crystal & symmetry & case & method & γ$_{surf}$ [J/m²] \\
\hline
SrCaPt & Pnma & (100) surface, ending in Sr over Ca & r2SCAN & 0.7 \\
rhombohedral Ag$_3$BiTe$_3$(10$\bar{1}$1) & R$\bar{3}$, rhombohedral & outermost layer Te, subsurface Ag & r2SCAN+rVV10 & 0.4 \\
strontium cobalt tungstate(001) surface & P$\bar{1}$, No. 2 & outermost layer half a layer of Co, subsurface O & r2SCAN+U & 1.2 \\
triclinic NaMn$_2$H$_2$Si$_3$BO$_{11}$(010) & P$\bar{1}$, triclinic & outermost layer O, subsurface 2 O & r2SCAN+U & 0.7 \\
full-Heusler Co$_2$MnSi(110) & - & outermost layer Co$_2$MnSi, subsurface Co$_2$MnSi & r2SCAN & 2.4 \\
C15 NbCr$_2$(110) & - & outermost layer a half layer of Cr, subsurface NbCr & r2SCAN & 3.3 \\
monoclinic Sr$_2$Ag$_2$Sn(110) & C2/c, monoclinic & outermost layer a half layer of Sr, subsurface Ag & r2SCAN & 0.7 \\
orthorhombic Ti$_3$CO$_2$(001) & Fddd, orthorhombic & outermost layer a half layer of Ti$_2$O$_2$, subsurface Ti$_2$CO & r2SCAN & 2.0 \\
monoclinic Ca$_2$TiNbO$_6$(12$\bar{1}$) & P2$_1$/m, monoclinic & outermost layer 4 O, subsurface O & r2SCAN & 1.3 \\
monoclinic LaTiF$_7$(10$\bar{1}$) & P2$_1$/c, monoclinic & outermost layer La, subsurface 2 F & r2SCAN & 0.6 \\
orthorhombic LiB$_{13}$C$_2$(011) & Imma, orthorhombic & outermost layer Li, subsurface 2 B & r2SCAN & 3.3 \\
tetragonal Ti$_2$Ir(001) & I4/mmm, tetragonal & outermost layer Ti, subsurface Ir & r2SCAN & 2.8 \\
tetragonal manganese distannide (MnSn$_2$) & I4/mcm, tetragonal & (100) face, outermost layer Sn, subsurface Mn & r2SCAN & 0.9 \\
tetragonal Y$_3$Ir$_2$(001) & I4/mcm, tetragonal & outermost layer a half layer of YIr, subsurface 4 Y & r2SCAN & 1.2 \\
DyP & Fm-3m & (100) surface, ending in DyP over DyP & r2SCAN & 0.8 \\
orthorhombic AgNb$_3$O$_8$(101) & Ibam, orthorhombic & outermost layer a half layer of O, subsurface 2 O & r2SCAN & 0.9 \\
orthorhombic BaTeSe$_3$(011) & Pnma, orthorhombic & outermost layer Se, subsurface Ba & r2SCAN+rVV10 & 0.3 \\
tetragonal Ti$_2$CoPd(100) & P4/mmm, tetragonal & outermost layer a half layer of CoPd, subsurface 2 Ti & r2SCAN & 2.1 \\
tetragonal YScSb(100) & P4/nmm, tetragonal & outermost layer a half layer of YScSb, subsurface YScSb & r2SCAN & 1.3 \\
rock-salt lanthanum monoantimonide(110) & - & outermost layer LaSb, subsurface LaSb & r2SCAN+rVV10 & 1.2 \\
cubic NiAsSe(210) & P2$_1$3, cubic & outermost layer a half layer of Ni, subsurface AsSe & r2SCAN & 0.7 \\
stannite Cu$_2$CdSnTe$_4$(001) & - & outermost layer a half layer of Cu, subsurface 2 Te & r2SCAN+rVV10 & 0.4 \\
orthorhombic CoGaAl$_2$(001) & Cmcm, orthorhombic & outermost layer Al, subsurface CoGa & r2SCAN & 1.6 \\
tetragonal ScZrN$_2$(100) & P4/mmm, tetragonal & outermost layer a half layer of ZrN, subsurface ScN & r2SCAN & 2.3 \\